Simulation summary

Crystal & Space group & System & Functional & Remark & Result \\
\hline
InGaAlN3 & P21 & (001) surface, 4.9 Å film & r²SCAN & doubtful: it includes the strain energy of another functional's geometry & specific surface energy 2.2 J/m2 \\
Ge₃Si & No. 156 & neutral antisite Si on the Ge sublattice (site 3 of 6), 32-atom cell & GGA-PBE & - & calculated largest gap near EF 0.263 eV; calculated energy of the lowest unoccupied state relative to the highest occupied state 0.263 eV \\
Cr₂MoSi & No. 40 & - & MACE-MPA-0 (machine-learned potential) & - & volume 13 A^3/atom \\
rock-salt LiCl & Fm-3m & neutral H interstitial, 32-atom cell & vdW-DF-cx & - & net spin magnetic moment per cell 1 μ_B; maximum local spin moment 0.610 μ_B \\